Computed values

Within PBEsol, monoclinic ordered SnSe0.875Te0.125 (C2/m, monoclinic) is found to have a volume of 27 Å³ per atom.
Within rSCAN, trigonal B2 C2 Mg1 (P-3m1, trigonal) is found to have a volume of 7 Å³ per atom.